Calculations on Ca on Al's site next to F on O's site in α-Al2O3 (space group R-3c) (charge +1, spin 1/2, about C1 symmetry) with DD-PBE0 on HSE06 geometries yield a net spin on all the Al atoms of -0.02 electrons, a net spin on all the Ca atoms of 0.01 electrons, a net spin on all the F atoms of 0.00 electrons and a net spin on all the O atoms of 1.00 electrons.
With PBEsol on HSE06 geometries, we obtain for S on N's site next to Zn on Al's site in wurtzite AlN (space group P63mc) (charge +1, spin 1/2, about Cs symmetry) a net spin on all the Al atoms of 0.03 electrons, a net spin on all the N atoms of 0.88 electrons, a net spin on all the S atoms of 0.04 electrons and a net spin on all the Zn atoms of 0.05 electrons.